rev-vdW-DF2 gives Al(acac)I2* on Al/Co-terminated CoAl(110) (acac: acetylacetonate) (remark: an adsorbate has partly split; some starts fell apart, so it may be short-lived) a shortest Al–Co bond length between adsorbate and surface of 2.39 Å, a shortest Al(adsorbate)–Al(surface) bond length of 2.86 Å, a shortest I–Co bond length between adsorbate and surface of 2.57 Å, a shortest I–Al bond length between adsorbate and surface of 3.08 Å, a longest carbon-carbon bond length in the adsorbate of 1.49 Å and an aluminum–oxygen bond length in the adsorbate of 1.83 Å.

rev-vdW-DF2 predicts that the AlH<sub>3</sub> adsorbate on Co(0001) (remark: some starts fell apart, so it may be short-lived) has a shortest Al–Co bond length between adsorbate and surface of 2.33 Å, a shortest H–Co bond length between adsorbate and surface of 1.64 Å and an aluminum–hydrogen bond length in the adsorbate of 1.77 Å.